Simulation summary

With LAK ΔSCF on r²SCAN geometries, we obtain for a metal with a share of the trapped electrons at an O vacancy holding one H (charge -1; with two electrons trapped on metals) in a-InGaZnO4 at a low density of 5.53 g/cm³ (remark: not checked against measurements; a learned potential made the glass; some sites may ionize in a larger cell; some sites include a lasting rearrangement of the glass; most sites are probably less stable than at charge +1) a site-to-site variation (1σ) in the Ga 2p core-level shift across the 5 sites where the atom in question is Ga of 0.32 eV.